Simulation summary

| Compound | Symmetry | Functional | Highest polar longitudinal frequency [cm-1] |
|---|---|---|---|
| Na5Dy4Si4O16F | I-4 | r²SCAN | 1039 |
| Sr4Sn4O11 | P1 | r²SCAN | 738 |
| Zn2In2S5 | R3m | r²SCAN and r²SCAN+rVV10 | 409 |
| FeTi2O2(PO4)2 | P21/c | r²SCAN+U and HSE06 | 1223 |
| Cu2HgSiTe2S2 | C2 | r²SCAN | 483 |
| SnS | P-1 | r²SCAN and r²SCAN+rVV10 | 292 |
| layered LiCrO2 | R-3m | r²SCAN+U and HSE06 | 726 |
| BPSe4 | I-4 | r²SCAN | 609 |
| ordered Sr0.5Ca1.5MnO4 | P4mm | r²SCAN+U and HSE06 | 836 |
| BaSr(CO3)2 | C2/c | r²SCAN | 1548 |
| AgInSnSe4 | I-4 | r²SCAN and r²SCAN+rVV10 | 249 |
| CsY(SeO3)2 | Pa-3 | r²SCAN | 854 |